Simulation summary

the gas-phase abstraction Ru(dmbd)(CO)3 + H → Ru(CH3C(CH2)C(CH2)CH2)(CO)3 + H2, dmbd: 2,3-dimethylbutadiene / ωB97M-V//ωB97X-D3(BJ) (remark: this method missed its lab check on transition metals' reaction enthalpies) / ΔrH(298 K): -40.6 kJ/mol / reaction Gibbs free energy (T = 100 °C, p = 1 bar): -49.2 kJ/mol / reaction Gibbs free energy (T = 200 °C, p = 1 bar): -51.9 kJ/mol / reaction Gibbs free energy (T = 300 °C, p = 1 bar): -54.6 kJ/mol / reaction Gibbs free energy (T = 400 °C, p = 1 bar): -57.5 kJ/mol
gas-phase reaction of WCl6 with CH3CH(CH3)OH to form W(CH3CH(CH3)O)Cl5 by proton transfer and HCl elimination / r²SCAN-D4//ωB97X-D3(BJ) (remark: the same calculation in ωB97M-V missed its lab check on transition metals' reaction enthalpies) / ΔrH(298 K): -64.3 kJ/mol
the gas-phase reaction Al(CH3CH(CH2)CH3)2(dmap) → Al(CH3NCH2CH(CH3)O)(CH3CH(CH2)CH3)2 + CH3, dmap: 1-dimethylamino-2-propoxide / optB88-vdW//PBE0-D3(BJ) (remark: not checked against measurements) / ΔrH(298 K): 285.8 kJ/mol
the gas-phase reaction Al(CH3CH(CH2)CH3)I2 → Al(CH3CH(CH2)CH3)I + I / PBE0-D3(BJ) (remark: not checked against measurements) / ΔrH(298 K): 332.9 kJ/mol / reaction entropy change, ΔSr, at 298 K and 1 bar: 133 J/(mol K)